Calculated properties

Formula  Case  Functional  Remark  Cu 2p3/2 binding energy (referenced to the Fermi level, calibrated to one measured line) [eV]  Cu 2p3/2 BE shift from the substrate signal [eV]
bare Cu(111) surface  surface Cu atom (bonded to 9 Cu, and to Br of the adsorbate; level with the adsorbate-free surface's top heavy atom; one of 9 alike) beside reacted SbBr3 (split into Sb (on Cu) and 3 × Br (on Cu)), θ = 1.14 nm⁻²  RPBE ΔSCF on r²SCAN+rVV10 geometries  its lab check passed, but had no case like this; other products may be lower  932.63  -0.18